the gas-phase reaction NbH3Cp2 → NbHCp2 + H2 by rev-vdW-DF2//PBE0-D3(BJ) (remark: not checked against measurements) → enthalpy change for the reaction at 298 K 101.7 kJ/mol
the reaction N(CH3)2* + HCOOH* → HN(CH3)2* + HCOO* on Mo(111) by RPBE//rev-vdW-DF2 → activation energy relative to the separately adsorbed reactants 0.19 eV